Computed values

1. monoclinic Y₂PtSi [P2₁/m]: GGA-PBEsol electronic density of states near the Fermi level (within about 0.2 eV) 0.455 states/eV per atom
2. tetragonal V₈Sn [I4/mmm]: r²SCAN electronic density of states near the Fermi level (within about 0.2 eV) 1.129 states/eV per atom
3. cubic HfRhCoGa [F4̄3m], (110) facet, 8.6 Å thick film: MS0 electronic density of states near the Fermi level (within about 0.2 eV) 0.401 states/eV per atom, spin polarization P close to the Fermi level 27.99 %, max. atomic spin moment m_s 1.326 μ_B
4. monoclinic Ba₂Cu₄Zn₅ [C2/m], (001) facet, 6.2 Å thick film: GGA-PBEsol (remark: doubtful) electronic density of states near the Fermi level (within about 0.2 eV) 0.594 states/eV per atom
5. monoclinic Pd₂Zn₃Al₂ [C2/m]: LDA electronic density of states near the Fermi level (within about 0.2 eV) 0.193 states/eV per atom
6. rhombohedral Au₂Sn₃ [R3̄c], (101̄1) facet, 8.8 Å thick film: GGA-PBEsol electronic density of states near the Fermi level (within about 0.2 eV) 0.393 states/eV per atom
7. orthorhombic Sr₂PdCuAs₄ [Amm2]: vdW-DF-cx (remark: doubtful) electronic density of states near the Fermi level (within about 0.2 eV) 0.382 states/eV per atom
8. rhombohedral BaPdNiZn [R3m]: GGA-PBEsol electronic density of states near the Fermi level (within about 0.2 eV) 0.534 states/eV per atom, Fermi velocity averaged over the Fermi surface 5.210 10⁵ m/s, G_Hill 25.35 GPa, VRH Young's modulus 66.46 GPa, stiffness matrix element C11 130.6 GPa, stiffness matrix element C12 47.93 GPa
9. trigonal CrMo₃C₂N₂ [P3m1], (112̄0) facet, 7.0 Å thick film: r²SCAN (remark: doubtful) electronic density of states near the Fermi level (within about 0.2 eV) 0.472 states/eV per atom, spin polarization P close to the Fermi level 1.31 %, max. atomic spin moment m_s 2.006 μ_B
10. Sc2Hf2Co3 [R-3m], (0001) surface, 14.0 Å film: r²SCAN electronic density of states near the Fermi level (within about 0.2 eV) 0.383 states/eV per atom
11. PbO2, (010) film, about 15 Å thick, with Se for the outermost O: BEEF-vdW electronic density of states near the Fermi level (within about 0.2 eV) 0.137 states/eV per atom
12. hexagonal CoWP₂ [P6₃/mmc], (112̄0) facet, 6.5 Å thick film: r²SCAN (remark: doubtful) electronic density of states near the Fermi level (within about 0.2 eV) 0.674 states/eV per atom
13. monoclinic TaTi₂Sn₂Se₁₀ [C2/m], 2D slab, 2-layer stack: r2SCAN+D3(BJ)-ATM (remark: doubtful: the cells may differ in a second way, such as a distortion that only some of them made, so their differences needn't come from the stated change) electronic density of states near the Fermi level (within about 0.2 eV) 0.302 states/eV per atom
14. cubic LaYRuPd [F4̄3m], (110) facet, 4.9 Å thick film: r²SCAN electronic density of states near the Fermi level (within about 0.2 eV) 0.561 states/eV per atom
15. cubic PdCuZnAl [F4̄3m], (110) facet, 6.3 Å thick film: HSE (remark: doubtful: the k-mesh, or the interpolation on it, may be too coarse) electronic density of states near the Fermi level (within about 0.2 eV) 0.278 states/eV per atom
16. Mg4Rh3Cu [I4/mmm], (100) surface, 8.7 Å film: HSE electronic density of states near the Fermi level (within about 0.2 eV) 0.242 states/eV per atom